Computed values

optB88-vdW//rev-vdW-DF2 run on Mo(N(CH3)2)4 adsorbed on Mo(110) precovered with 14.3 Si per nm², 1.75 nm² cell (remark: the same calculation in rev-vdW-DF2 missed its lab check on clean surfaces; includes a transfer of charge that depends on the cell, and is probably overstated) finished: adsorption energy ΔE_ads (exothermic negative) = -1.50 eV
binary-encounter-Bethe (BEB) theory on Hartree-Fock orbitals with an ωB97M-V threshold run on gaseous LuO, name: lutetium monoxide (remark: not checked against measurements; Hartree-Fock's electronic state may differ from DFT's) finished: electron-impact total ionization cross section (TICS) at 8 eV = 0.323 Å², electron-impact total ionization cross section (TICS) at 10 eV = 0.813 Å², electron-impact total ionization cross section (TICS) at 12 eV = 1.51 Å², electron-impact total ionization cross section (TICS) at 15 eV = 2.59 Å², electron-impact total ionization cross section (TICS) at 20 eV = 3.85 Å², electron-impact total ionization cross section (TICS) at 30 eV = 5.23 Å²
r²SCAN ΔSCF on r²SCAN+rVV10 geometries run on α-cristobalite SiO2(101) surface with 4.9 single silanol groups per nm², surface O atom (bonded to Si, and to Hf of the adsorbate; 0.3 Å below the adsorbate-free surface's top heavy atom) beside the adsorbed product of the step O-Hf(NEtMe)3* + MeOH → O-Hf(NEtMe)2(OMe)* + HNEtMe (earlier: Hf(NEtMe)4 binds at O-H and loses NEtMe as HNEtMe), coverage 0.61 per nm² (remark: its lab check passed, but had no case like this; the product may have lower forms) finished: BE(O 1s) relative to E_vac of the surface prior to adsorption (single-line experimental calibration) = 536.35 eV, oxygen 1s core-electron binding energy shift (ΔCEBE) from the same level in the substrate = -1.62 eV, O 1s initial-state shift vs. the substrate line = -0.97 eV, relaxation contribution to the O 1s chemical shift with respect to the substrate peak = -0.65 eV
r²SCAN on HSE06 geometries run on monoclinic hafnium oxide, defect pair of nitrogen on the oxygen site and a hydrogen interstitial defect (N_{O}–H_{i}), charge -1, spin 1/2, on the O site with 3 Hf at a mean 2.08 Å, about C1 symmetry, nucleus: N with 1 H at 1.03 Å and 3 Hf at 2.10 to 2.17 Å, part of the defect, 2.15 Å from the atom with the most spin (remark: this charge is never the stable one) finished: e²Qq/h (¹⁴N) = 2.87 MHz, Voronoi spin population of the atom = 0.005 electrons
ωB97M-V//ωB97X-D3(BJ) run on gas-phase dissociative ionization e⁻ + AlH2(tBu) → AlH(tBu)⁺ + H + 2 e⁻ (remark: not checked against measurements) finished: thermochemical threshold Eth(0 K) = 9.88 eV
HSE06 run on O-site N dopant in amorphous InGaZnO (In/Ga/Zn = 10/1/1), at an O site originally bonded to Ga at 1.86 Å, In at 2.18 Å, In at 2.24 Å, In at 2.28 Å, Fermi level at the conduction band minimum, against ½N2 and ½O2 (remark: a learned potential made the glass; not checked against measurements, and a related check on crystals missed; a single hole may be bound too weakly; one site in one model) finished: formation energy in charge state 0 = 4.96 eV
HSE06 run on LaGa6 (space group P4/nbm, no. 125), r2SCAN structure finished: Fermi velocity averaged over the Fermi surface = 10.4 ×10⁵ m/s
r2SCAN run on amorphous InGaZnO4 (cooled at 270 K/ps), O atom (bonded to 1 In, 2 Ga and 1 Zn; 3.44 Å from the defect) at interstitial H (charge +1; as a hydroxyl; nearest metals Ga at 2.4 Å, Ga at 2.6 Å, In at 2.7 Å, In at 2.8 Å and Ga at 2.9 Å) (remark: not checked against measurements; a learned potential made the glass; without the cell's charged background, about 0.2 eV higher per unit of positive charge; with the core hole its sign may differ) finished: O 1s binding energy shift without final-state effects, relative to the O average in the defect-free film = 0.69 eV, initial-state O 1s core-level binding energy shift relative to the same atom in the defect-free structure = 0.12 eV
ωB97M-V//ωB97X-D3(BJ) run on gas-phase ligand exchange SiH3N(CH3)2 + SiH3N(CH3)2 → SiH2(N(CH3)2)2 + SiH4 finished: Eckart tunneling coefficient of the highest-lying transition state at 100 °C = 1.1, Eckart tunneling coefficient of the highest-lying transition state at 200 °C = 1, Eckart tunneling coefficient of the highest-lying transition state at 300 °C = 1, Eckart tunneling coefficient of the highest-lying transition state at 400 °C = 1
ωB97M-V//PBE0-D3(BJ) run on gas-phase reaction PH2Et → PH + C2H6 (remark: not checked against measurements) finished: ΔH_rxn at 298 K = 200.2 kJ mol⁻¹, G(products) − G(reactants) at 298 K and 1 bar = 160 kJ mol⁻¹, G(products) − G(reactants) at 500 K and 1 bar = 133 kJ mol⁻¹, G(products) − G(reactants) at 700 K and 1 bar = 106 kJ mol⁻¹
RPBE run on SrTiO3 (strontium titanate) (space group Pm-3m, no. 221), cubic perovskite structure, in tension along [110], other stresses relaxed (remark: in r2SCAN the structure is unstable, or nearly so, even before it's strained) finished: true tensile stress at 30% strain = 43.5 GPa, true tensile stress at 32.5% strain = 44.6 GPa, true tensile stress at 35% strain = 45.6 GPa, true tensile stress at 37.5% strain = 45.9 GPa, true tensile stress at 40% strain = 46.0 GPa, true tensile stress at 42.5% strain = 45.9 GPa
r2SCAN run on F at the (11-22)[1-100] symmetric tilt grain boundary in hcp Ru, most stable site, one solute atom per 0.95 nm² finished: d_min(F-Ru) at the F solute = 2.10 Å, Bader partial charge of the F impurity atom = -0.70 e, Voronoi atomic volume of segregated F = 14.1 Å3